Within binary-encounter-Bethe (BEB) theory on Hartree-Fock orbitals with an ωB97M-V threshold, gaseous W(NO) (name: nitrosyltungsten) (remark: not checked against measurements; Hartree-Fock's electronic state may differ from DFT's; a ground state's spin is unsure; spin-contaminated) is found to have a total electron ionization cross section at 8 eV of 0.00545 Å², a total electron ionization cross section at 10 eV of 0.413 Å², a total electron ionization cross section at 12 eV of 1.31 Å², a total electron ionization cross section at 15 eV of 2.57 Å², a total electron ionization cross section at 20 eV of 4.34 Å² and a total electron ionization cross section at 30 eV of 6.65 Å².
Within binary-encounter-Bethe (BEB) theory on Hartree-Fock orbitals with an ωB97M-V threshold, gaseous GeMe (name: methylgermanium) (remark: not checked against measurements) is found to have a total electron ionization cross section at 8 eV of 0.289 Å², a total electron ionization cross section at 10 eV of 0.905 Å², a total electron ionization cross section at 12 eV of 1.71 Å², a total electron ionization cross section at 15 eV of 2.66 Å², a total electron ionization cross section at 20 eV of 4.39 Å² and a total electron ionization cross section at 30 eV of 6.39 Å².
Within binary-encounter-Bethe (BEB) theory on Hartree-Fock orbitals with an ωB97M-V threshold, gaseous Cu(C2H4) (name: (ethylene)copper) (remark: not checked against measurements; Hartree-Fock's electronic state may differ from DFT's) is found to have a total electron ionization cross section at 8 eV of 0.695 Å², a total electron ionization cross section at 10 eV of 1.34 Å², a total electron ionization cross section at 12 eV of 1.85 Å², a total electron ionization cross section at 15 eV of 2.67 Å², a total electron ionization cross section at 20 eV of 4.11 Å² and a total electron ionization cross section at 30 eV of 6.25 Å².
Within binary-encounter-Bethe (BEB) theory on Hartree-Fock orbitals with an ωB97M-V threshold, gaseous GaMe(AsH3) (name: (arsine)(methyl)gallium) (remark: not checked against measurements) is found to have a total electron ionization cross section at 8 eV of 0.168 Å², a total electron ionization cross section at 10 eV of 0.831 Å², a total electron ionization cross section at 12 eV of 1.64 Å², a total electron ionization cross section at 15 eV of 3.10 Å², a total electron ionization cross section at 20 eV of 6.05 Å² and a total electron ionization cross section at 30 eV of 9.51 Å².
gaseous HfCl2(NMe2) (name: dichloro(dimethylamido)hafnium) was studied in binary-encounter-Bethe (BEB) theory on Hartree-Fock orbitals with an ωB97M-V threshold (remark: not checked against measurements; Hartree-Fock's electronic state may differ from DFT's), where its total electron ionization cross section at 8 eV equals 0.184 Å², its total electron ionization cross section at 10 eV equals 0.543 Å², its total electron ionization cross section at 12 eV equals 1.05 Å², its total electron ionization cross section at 15 eV equals 2.86 Å², its total electron ionization cross section at 20 eV equals 6.94 Å² and its total electron ionization cross section at 30 eV equals 12.5 Å².
gaseous Ga(acac)2 (name: bis(acetylacetonato)gallium) was studied in binary-encounter-Bethe (BEB) theory on Hartree-Fock orbitals with an ωB97M-V threshold (remark: not checked against measurements), where its total electron ionization cross section at 8 eV equals 0.835 Å², its total electron ionization cross section at 10 eV equals 1.30 Å², its total electron ionization cross section at 12 eV equals 2.12 Å², its total electron ionization cross section at 15 eV equals 3.96 Å², its total electron ionization cross section at 20 eV equals 9.45 Å² and its total electron ionization cross section at 30 eV equals 18.7 Å².
gaseous SiMe(OH)2 (name: dihydroxo(methyl)silicon) was studied in binary-encounter-Bethe (BEB) theory on Hartree-Fock orbitals with an ωB97M-V threshold (remark: not checked against measurements), where its total electron ionization cross section at 8 eV equals 0.0661 Å², its total electron ionization cross section at 10 eV equals 0.362 Å², its total electron ionization cross section at 12 eV equals 0.621 Å², its total electron ionization cross section at 15 eV equals 1.13 Å², its total electron ionization cross section at 20 eV equals 2.96 Å² and its total electron ionization cross section at 30 eV equals 5.89 Å².
Within binary-encounter-Bethe (BEB) theory on Hartree-Fock orbitals with an ωB97M-V threshold, gaseous Ru(PMe3) (name: (trimethylphosphine)ruthenium) (remark: not checked against measurements; Hartree-Fock's electronic state may differ from DFT's) is found to have a total electron ionization cross section at 8 eV of 1.07 Å², a total electron ionization cross section at 10 eV of 2.02 Å², a total electron ionization cross section at 12 eV of 3.02 Å², a total electron ionization cross section at 15 eV of 4.78 Å², a total electron ionization cross section at 20 eV of 8.40 Å² and a total electron ionization cross section at 30 eV of 13.5 Å².
Within binary-encounter-Bethe (BEB) theory on Hartree-Fock orbitals with an ωB97M-V threshold, gaseous Si(vinyl) (name: vinylsilicon) (remark: not checked against measurements) is found to have a total electron ionization cross section at 8 eV of 0.307 Å², a total electron ionization cross section at 10 eV of 0.806 Å², a total electron ionization cross section at 12 eV of 1.61 Å², a total electron ionization cross section at 15 eV of 2.89 Å², a total electron ionization cross section at 20 eV of 4.83 Å² and a total electron ionization cross section at 30 eV of 7.31 Å².
gaseous TaS (name: tantalum monosulfide) was studied in binary-encounter-Bethe (BEB) theory on Hartree-Fock orbitals with an ωB97M-V threshold (remark: not checked against measurements; Hartree-Fock's electronic state may differ from DFT's; a ground state's spin is unsure), where its total electron ionization cross section at 8 eV equals 0.0750 Å², its total electron ionization cross section at 10 eV equals 0.620 Å², its total electron ionization cross section at 12 eV equals 1.75 Å², its total electron ionization cross section at 15 eV equals 3.75 Å², its total electron ionization cross section at 20 eV equals 6.10 Å² and its total electron ionization cross section at 30 eV equals 8.48 Å².
Within binary-encounter-Bethe (BEB) theory on Hartree-Fock orbitals with an ωB97M-V threshold, gaseous Co(CO)(NO)(OH2) (name: aqua(carbonyl)(nitrosyl)cobalt) (remark: not checked against measurements; its ionization threshold is unsure; Hartree-Fock's electronic state may differ from DFT's; spin-contaminated) is found to have a total electron ionization cross section at 8 eV of 0.0977 Å², a total electron ionization cross section at 10 eV of 0.382 Å², a total electron ionization cross section at 12 eV of 0.726 Å², a total electron ionization cross section at 15 eV of 1.42 Å², a total electron ionization cross section at 20 eV of 2.88 Å² and a total electron ionization cross section at 30 eV of 5.96 Å².
Within binary-encounter-Bethe (BEB) theory on Hartree-Fock orbitals with an ωB97M-V threshold, gaseous Mg(NEtMe)(OH) (name: (ethylmethylamido)(hydroxo)magnesium) (remark: not checked against measurements) is found to have a total electron ionization cross section at 8 eV of 0.124 Å², a total electron ionization cross section at 10 eV of 0.603 Å², a total electron ionization cross section at 12 eV of 1.06 Å², a total electron ionization cross section at 15 eV of 2.45 Å², a total electron ionization cross section at 20 eV of 5.57 Å² and a total electron ionization cross section at 30 eV of 10.2 Å².
gaseous Nb(OEt)3 (name: triethoxoniobium) was studied in binary-encounter-Bethe (BEB) theory on Hartree-Fock orbitals with an ωB97M-V threshold (remark: not checked against measurements; Hartree-Fock's electronic state may differ from DFT's), where its total electron ionization cross section at 8 eV equals 1.02 Å², its total electron ionization cross section at 10 eV equals 1.79 Å², its total electron ionization cross section at 12 eV equals 2.43 Å², its total electron ionization cross section at 15 eV equals 4.42 Å², its total electron ionization cross section at 20 eV equals 9.38 Å² and its total electron ionization cross section at 30 eV equals 17.2 Å².
Within binary-encounter-Bethe (BEB) theory on Hartree-Fock orbitals with an ωB97M-V threshold, gaseous PbBr (name: lead monobromide) (remark: not checked against measurements; too low, as an outer core shell is left out) is found to have a total electron ionization cross section at 8 eV of 0.150 Å², a total electron ionization cross section at 10 eV of 0.652 Å², a total electron ionization cross section at 12 eV of 1.65 Å², a total electron ionization cross section at 15 eV of 3.44 Å², a total electron ionization cross section at 20 eV of 5.69 Å² and a total electron ionization cross section at 30 eV of 8.01 Å².
Within binary-encounter-Bethe (BEB) theory on Hartree-Fock orbitals with an ωB97M-V threshold, gaseous Fe(CO)(NO) (name: carbonyl(nitrosyl)iron) (remark: not checked against measurements; its ionization threshold is unsure; Hartree-Fock's electronic state may differ from DFT's; spin-contaminated) is found to have a total electron ionization cross section at 8 eV of 0.0433 Å², a total electron ionization cross section at 10 eV of 0.245 Å², a total electron ionization cross section at 12 eV of 0.518 Å², a total electron ionization cross section at 15 eV of 1.03 Å², a total electron ionization cross section at 20 eV of 2.28 Å² and a total electron ionization cross section at 30 eV of 4.73 Å².
gaseous La(OH)2 (name: dihydroxolanthanum) was studied in binary-encounter-Bethe (BEB) theory on Hartree-Fock orbitals with an ωB97M-V threshold (remark: not checked against measurements; Hartree-Fock's electronic state may differ from DFT's), where its total electron ionization cross section at 8 eV equals 2.22 Å², its total electron ionization cross section at 10 eV equals 3.16 Å², its total electron ionization cross section at 12 eV equals 3.76 Å², its total electron ionization cross section at 15 eV equals 4.78 Å², its total electron ionization cross section at 20 eV equals 6.32 Å² and its total electron ionization cross section at 30 eV equals 8.11 Å².